Simulation summary

amorphous indium gallium zinc oxide with an atomic ratio of In:Ga:Zn = 4:1:1, O atom (bonded to 3 In and 1 Zn; 3.34 Å from the defect) at interstitial H (charge +1; as a hydroxyl; nearest metals In at 2.5 Å, In at 2.6 Å, In at 2.8 Å, Ga at 3.1 Å and In at 3.1 Å) / DFT (r2SCAN) (remark: such values missed their lab check; a learned potential made the glass) / ¹⁷O C_Q: 2.92 MHz / EFG asymmetry parameter η: 0.39
dissociative electron attachment to gas-phase TiBr producing Ti⁻ and Br / ωB97M-V//ωB97X-D3(BJ) (remark: not checked against measurements; includes a large, rough spin-orbit shift) / thermochemical threshold at 0 K: 3.55 eV
trimethylaluminum (TMA) on H-terminated Ge(111) (one H per top-layer Ge atom), molecular adsorption, coverage 0.80 nm⁻² / r²SCAN+rVV10 / shortest bond from adsorbate Al to surface H: 2.00 Å / largest change in Al-C bond length on adsorption: 0.010 Å
the reaction cyclo[CH(SiCl2)CHCHCHCH]* → (Cp)* + SiCl2* on Sc/Si-terminated ScSi(010) (axes c < a < b) / harmonic transition-state theory on optB88-vdW//rev-vdW-DF2 (remark: the same calculation in rev-vdW-DF2 missed its lab check on barriers; the program warned about an electronic state; the saddle is mainly another motion than the bond's breaking; further bonds break past the saddle) / log₁₀ of the forward rate constant k_f (s⁻¹) at 200 °C: 8.4 / log₁₀ of the forward rate constant k_f (s⁻¹) at 300 °C: 9.1 / log₁₀ of the forward rate constant k_f (s⁻¹) at 400 °C: 9.6